compound & symmetry & case & functional & density of states within about 0.2 eV of the Fermi level [states/eV per atom] \\
\hline
Sc$_2$S & P6$_3$mc, no. 186 & at p = 2 GPa & DFT (r2SCAN) & 0.873 \\